Simulation summary

With PBE, we obtain for Ti4CN3 [R-3m, No. 166] (ε_biax = -4.5% in the (0001) plane) a lattice strain Δd/d0 of the (0001) planes of 2.839 %.

With PBE, we obtain for wurtzite cadmium selenide (ε_biax = -1.2% in the (0001) plane) a lattice strain Δd/d0 of the (0001) planes of 1.024 %.

With PBEsol, we obtain for GaAlO3 [R3m, No. 160] (ε_biax = +1% in the (0001) plane) a lattice strain Δd/d0 of the (0001) planes of -0.588 %.

With PBEsol, we obtain for EuPbSeTe [R3m, No. 160] (ε_biax = -1.5% in the (0001) plane) a lattice strain Δd/d0 of the (0001) planes of 1.640 %.